Calculated properties

We ran r2SCAN+rVV10 on one Cu atom on free-standing graphene with a divacancy whose 4 rim atoms are replaced by N (remark: this method missed its lab check) and found that its E_sheet + E_free atom − E_sheet+atom at the most stable site is 6.04 eV, its energy at the most stable site relative to bulk Cu is -1.90 eV and its ΔE at the most stable site, relative to an adatom on the defect-free sheet is -5.41 eV. When one Ti atom on free-standing monolayer 1H-WSe2 with one W vacancy is calculated with r2SCAN+rVV10 (remark: this method missed its lab check), the E_sheet + E_free atom − E_sheet+atom at the most stable site is 11.27 eV, the energy at the most stable site relative to bulk Ti is -6.40 eV and the ΔE at the most stable site, relative to an adatom on the defect-free sheet is -9.73 eV. We ran r²SCAN on a pair of hydrogen interstitials in cubic Cu (Fm-3m, no. 225) (108-site supercell, 4.38 Å apart, sharing no host neighbours, each H beside 6 Cu) (remark: not checked against measurements) and found that its binding energy of the complex (positive if association is favoured) is 0.007 eV. When the Ti_Al-C_i pair in tetragonal CuAl2 (I4/mcm, no. 140) (θ phase structure, 96-site supercell, 1.94 Å apart, sharing 1 host neighbour, C beside 3 Al) is calculated with PBEsol on rescaled r2SCAN geometries (remark: not checked against measurements; the interaction reaches far, so further shells and periodic images may matter; may not be converged with the k-mesh), the binding energy of the complex (positive if association is favoured) is 0.131 eV. We ran r2SCAN+rVV10 on one Li atom on free-standing pristine graphene, at 4% biaxial tension (remark: this method missed its lab check) and found that its E_sheet + E_free atom − E_sheet+atom at the most stable site is 1.76 eV, its transition-state energy for penetration relative to the free atom is 4.08 eV, its energy at the most stable site relative to bulk Li is -0.14 eV and its transition-state energy of through-layer migration, bulk lithium as reference is 5.70 eV. When single Mn atom on free-standing ML 1H-NbS2 with one empty S column is calculated with RPBE on rev-vdW-DF2 geometries (remark: the same calculation in r2SCAN+rVV10 missed its lab check), the E_sheet + E_free atom − E_sheet+atom at the most stable site is 3.02 eV, the transition-state energy for penetration relative to the free atom is -0.85 eV, the ΔE at the most stable site, relative to an adatom on the defect-free sheet is 0.37 eV and the energy at the top of the pass-through path measured from the adatom state on the pristine monolayer is 2.54 eV. When single Au atom on unsupported 1H-phase MoTe2 monolayer with one Mo atom removed is calculated with HSE06+rVV10 on r2SCAN+rVV10 geometries (remark: the same calculation in r2SCAN+rVV10 missed its lab check), the E_sheet + E_free atom − E_sheet+atom at the most stable site is 4.50 eV, the transition-state energy for penetration relative to the free atom is -1.70 eV, the ΔE at the most stable site, relative to an adatom on the defect-free sheet is -3.25 eV and the energy at the top of the pass-through path measured from the adatom state on the pristine monolayer is -0.45 eV. We ran HSE06+rVV10 on r2SCAN+rVV10 geometries on one Nb atom on free-standing graphene with a six-atom hole (one ring) whose 6 rim atoms each carry one F (remark: the same calculation in r2SCAN+rVV10 missed its lab check; a lower state that displaces an atom of the sheet isn't counted) and found that its E_sheet + E_free atom − E_sheet+atom at the most stable site is 1.67 eV and its ΔE at the most stable site, relative to an adatom on the defect-free sheet is -0.47 eV. We ran RPBE on rescaled r2SCAN geometries on the complex of substitutional Si_Al with off-centre F_Al in cubic Al (Fm-3m, no. 225) (108-site supercell, 3.27 Å apart, on lattice sites 3.99 Å apart, sharing 2 host neighbours, F beside 3 Al) (remark: the same calculation in r2SCAN missed its lab check on indium's pairs in Cu and Ag; takes r2SCAN's k-mesh correction, which is too large for this functional; may include binding to the vacancy beside F) and found that its binding energy of the complex (positive if association is favoured) is -0.002 eV. We ran RPBE on r2SCAN+rVV10 geometries on 1T-SnS2 monolayer, free-standing, with one top-side S point vacancy and one Mn atom (remark: the same calculation in r2SCAN+rVV10 missed its lab check; a lower state that displaces an atom of the sheet isn't counted) and found that its E_sheet + E_free atom − E_sheet+atom at the most stable site is 3.78 eV and its ΔE at the most stable site, relative to an adatom on the defect-free sheet is -0.95 eV. We ran HSE06+rVV10 on r2SCAN+rVV10 geometries on single Rh atom on freestanding 1H-MoS2 monolayer with two adjacent S vacancies in the top S layer (remark: the same calculation in r2SCAN+rVV10 missed its lab check) and found that its E_sheet + E_free atom − E_sheet+atom at the most stable site is 4.55 eV, its transition-state energy for penetration relative to the free atom is -1.15 eV, its ΔE at the most stable site, relative to an adatom on the defect-free sheet is -1.91 eV and its energy at the top of the pass-through path measured from the adatom state on the pristine monolayer is 1.50 eV. When single Mn atom on unsupported 1H-phase MoTe2 monolayer with one Mo atom removed is calculated with RPBE on r2SCAN+rVV10 geometries (remark: the same calculation in r2SCAN+rVV10 missed its lab check), the E_sheet + E_free atom − E_sheet+atom at the most stable site is 6.00 eV, the transition-state energy for penetration relative to the free atom is -1.02 eV, the ΔE at the most stable site, relative to an adatom on the defect-free sheet is -5.83 eV and the energy at the top of the pass-through path measured from the adatom state on the pristine monolayer is -0.84 eV. We ran rev-vdW-DF2 on r2SCAN+rVV10 geometries on one Mn atom on a substrate-free GaS single layer with an isolated S vacancy in the uppermost S plane (remark: the same calculation in r2SCAN+rVV10 missed its lab check) and found that its E_sheet + E_free atom − E_sheet+atom at the most stable site is 3.12 eV, its transition-state energy for penetration relative to the free atom is -0.52 eV, its ΔE at the most stable site, relative to an adatom on the defect-free sheet is -2.80 eV and its energy at the top of the pass-through path measured from the adatom state on the pristine monolayer is -0.20 eV. We ran r2SCAN+rVV10 on one Ru adatom on free-standing monolayer 1H-MoS2 with one Mo replaced by Re (remark: this method missed its lab check) and found that its E_sheet + E_free atom − E_sheet+atom at the most stable site is 3.57 eV, its transition-state energy for penetration relative to the free atom is -0.49 eV, its energy at the most stable site relative to bulk Ru is 3.10 eV, its transition-state energy of through-layer migration, bulk ruthenium as reference is 6.18 eV, its ΔE at the most stable site, relative to an adatom on the defect-free sheet is -0.72 eV and its energy at the top of the pass-through path measured from the adatom state on the pristine monolayer is 2.36 eV. We ran RPBE on r2SCAN+rVV10 geometries on one Sb atom on defect-free freestanding single-layer 1H-MoSe2 (remark: the same calculation in r2SCAN+rVV10 missed its lab check) and found that its E_sheet + E_free atom − E_sheet+atom at the most stable site is -0.07 eV and its transition-state energy for penetration relative to the free atom is 4.93 eV. We ran r2SCAN+rVV10 on single Bi atom on freestanding 1H-MoS2 monolayer with two adjacent S vacancies in the top S layer (remark: this method missed its lab check) and found that its E_sheet + E_free atom − E_sheet+atom at the most stable site is 2.95 eV, its transition-state energy for penetration relative to the free atom is 3.84 eV, its energy at the most stable site relative to bulk Bi is -0.40 eV, its transition-state energy of through-layer migration, bulk bismuth as reference is 6.39 eV, its ΔE at the most stable site, relative to an adatom on the defect-free sheet is -2.62 eV and its energy at the top of the pass-through path measured from the adatom state on the pristine monolayer is 4.17 eV. When single Pd atom on freestanding pristine monolayer InSe is calculated with RPBE on r2SCAN+rVV10 geometries (remark: the same calculation in r2SCAN+rVV10 missed its lab check), the E_sheet + E_free atom − E_sheet+atom at the most stable site is 2.90 eV and the transition-state energy for penetration relative to the free atom is -1.50 eV. When one Si atom on free-standing monovacancy (V_C) graphene is calculated with r2SCAN+rVV10 (remark: barely checked against measurements), the E_bind at the global-minimum site (free-atom reference, bound states positive) is 8.67 eV. When 1T-SnS2 monolayer, free-standing, with one top-side S point vacancy and one V atom is calculated with RPBE on r2SCAN+rVV10 geometries (remark: the same calculation in r2SCAN+rVV10 missed its lab check), the E_sheet + E_free atom − E_sheet+atom at the most stable site is 6.12 eV, the transition-state energy for penetration relative to the free atom is -3.34 eV, the ΔE at the most stable site, relative to an adatom on the defect-free sheet is -1.79 eV and the energy at the top of the pass-through path measured from the adatom state on the pristine monolayer is 0.98 eV. When a single Rh adatom on suspended graphene with one C vacancy, biaxially stretched by 2% is calculated with r2SCAN+rVV10 (remark: this method missed its lab check), the E_sheet + E_free atom − E_sheet+atom at the most stable site is 8.59 eV, the transition-state energy for penetration relative to the free atom is -5.73 eV, the energy at the most stable site relative to bulk Rh is -2.80 eV, the transition-state energy of through-layer migration, bulk rhodium as reference is 0.06 eV, the ΔE at the most stable site, relative to an adatom on the defect-free sheet is -6.98 eV and the energy at the top of the pass-through path measured from the adatom state on the pristine monolayer is -4.13 eV. When Ti single atom + V_S(top) + V_S(bottom), nearest pair, in free-standing 1T-ZrS2 monolayer is calculated with rev-vdW-DF2 on r2SCAN+rVV10 geometries (remark: the same calculation in r2SCAN+rVV10 missed its lab check; includes a lasting relaxation of the sheet; the empty opening is metastable), the E_sheet + E_free atom − E_sheet+atom at the most stable site is 5.30 eV, the transition-state energy for penetration relative to the free atom is -3.65 eV, the ΔE at the most stable site, relative to an adatom on the defect-free sheet is -0.13 eV and the energy at the top of the pass-through path measured from the adatom state on the pristine monolayer is 1.52 eV. We ran RPBE on r2SCAN+rVV10 geometries on one Ag atom on free-standing monolayer graphene with a single-hexagon pore of six missing atoms (remark: the same calculation in r2SCAN+rVV10 missed its lab check) and found that its E_sheet + E_free atom − E_sheet+atom at the most stable site is 4.16 eV and its ΔE at the most stable site, relative to an adatom on the defect-free sheet is -4.41 eV. When W single atom + V_Se(top) + V_Se(bottom), nearest pair, in free-standing 1T-HfSe2 monolayer is calculated with HSE06+rVV10 on r2SCAN+rVV10 geometries (remark: the same calculation in r2SCAN+rVV10 missed its lab check; includes a lasting relaxation of the sheet; the empty opening is metastable), the E_sheet + E_free atom − E_sheet+atom at the most stable site is 5.25 eV and the ΔE at the most stable site, relative to an adatom on the defect-free sheet is -1.20 eV. When single Hf atom on free-standing ML 1H-TaS2 with one empty S column is calculated with rev-vdW-DF2 (remark: the same calculation in r2SCAN+rVV10 missed its lab check), the E_sheet + E_free atom − E_sheet+atom at the most stable site is 7.05 eV, the transition-state energy for penetration relative to the free atom is -4.82 eV, the energy at the most stable site relative to bulk Hf is -0.57 eV, the transition-state energy of through-layer migration, bulk hafnium as reference is 1.66 eV, the ΔE at the most stable site, relative to an adatom on the defect-free sheet is 0.10 eV and the energy at the top of the pass-through path measured from the adatom state on the pristine monolayer is 2.33 eV. When one Mn atom on free-standing graphene with a six-atom hole (one ring) whose 6 rim atoms are replaced by O is calculated with rev-vdW-DF2 on r2SCAN+rVV10 geometries (remark: the same calculation in r2SCAN+rVV10 missed its lab check), the E_sheet + E_free atom − E_sheet+atom at the most stable site is 0.88 eV, the transition-state energy for penetration relative to the free atom is 0.18 eV, the ΔE at the most stable site, relative to an adatom on the defect-free sheet is -0.69 eV and the energy at the top of the pass-through path measured from the adatom state on the pristine monolayer is 0.38 eV. When Ru adatom on free-standing 1T-phase PtSe2 monolayer with a single Pt monovacancy is calculated with rev-vdW-DF2 on r2SCAN+rVV10 geometries (remark: the same calculation in r2SCAN+rVV10 missed its lab check; a much deeper state that heals the lattice may be missing; a lower state that displaces an atom of the sheet isn't counted), the E_sheet + E_free atom − E_sheet+atom at the most stable site is 6.51 eV and the ΔE at the most stable site, relative to an adatom on the defect-free sheet is -3.00 eV. When Ni single atom + V_S(top) + V_S(bottom), nearest pair, in free-standing 1T-PtS2 monolayer is calculated with HSE06+rVV10 on r2SCAN+rVV10 geometries (remark: the same calculation in r2SCAN+rVV10 missed its lab check; the empty opening is metastable), the E_sheet + E_free atom − E_sheet+atom at the most stable site is 3.95 eV, the transition-state energy for penetration relative to the free atom is -3.28 eV, the ΔE at the most stable site, relative to an adatom on the defect-free sheet is -2.15 eV and the energy at the top of the pass-through path measured from the adatom state on the pristine monolayer is -1.48 eV. We ran RPBE on r2SCAN+rVV10 geometries on Al single atom + V_S(top) in free-standing 1H-WS2 monolayer (remark: the same calculation in r2SCAN+rVV10 missed its lab check) and found that its E_sheet + E_free atom − E_sheet+atom at the most stable site is 1.73 eV, its transition-state energy for penetration relative to the free atom is 3.25 eV, its ΔE at the most stable site, relative to an adatom on the defect-free sheet is -1.22 eV and its energy at the top of the pass-through path measured from the adatom state on the pristine monolayer is 3.75 eV. We ran HSE06+rVV10 on r2SCAN+rVV10 geometries on a single Pt atom on unsupported pristine single-layer graphene at 6% equibiaxial tensile strain (remark: the same calculation in r2SCAN+rVV10 missed its lab check) and found that its E_sheet + E_free atom − E_sheet+atom at the most stable site is 2.13 eV and its transition-state energy for penetration relative to the free atom is 2.54 eV. When Ta single atom + V_S(top) + V_S(bottom), nearest pair, in free-standing 1T-TiS2 monolayer is calculated with rev-vdW-DF2 on r2SCAN+rVV10 geometries (remark: the same calculation in r2SCAN+rVV10 missed its lab check; includes a lasting relaxation of the sheet; the empty opening is metastable; a lower state that displaces an atom of the sheet isn't counted), the E_sheet + E_free atom − E_sheet+atom at the most stable site is 7.09 eV and the ΔE at the most stable site, relative to an adatom on the defect-free sheet is -0.35 eV. We ran r²SCAN on interstitial carbon paired with off-centre substitutional oxygen on the iridium site in cubic Ir (Fm-3m, no. 225) (108-site supercell) (remark: not checked against measurements; may include binding to the vacancy beside O; the interaction reaches far, so further shells and periodic images may matter) and found that its Eb of the most stable configuration found (Eb > 0 for attraction) is 1.238 eV. We ran r2SCAN+rVV10 on one Na atom on free-standing graphene with a four-atom hole (one C and its three neighbours) whose 6 rim atoms each carry one H (remark: this method missed its lab check) and found that its E_sheet + E_free atom − E_sheet+atom at the most stable site is 1.41 eV, its transition-state energy for penetration relative to the free atom is -0.77 eV, its energy at the most stable site relative to bulk Na is -0.28 eV, its transition-state energy of through-layer migration, bulk sodium as reference is 0.36 eV, its ΔE at the most stable site, relative to an adatom on the defect-free sheet is -0.49 eV and its energy at the top of the pass-through path measured from the adatom state on the pristine monolayer is 0.15 eV.